Simulation summary

Within r²SCAN, Pb3Sr9N2 [P-3m1] is found to have a states at the Fermi level of 0.47 per eV per atom.
RhPd3In4 [P4/mmm] was studied in r²SCAN, where its states at the Fermi level equals 0.36 per eV per atom.